Computed values

Formula; Space group; Theory; Electronic permittivity by r2SCAN
BiHg3Se4I; P6_3mc; r²SCAN; 8.08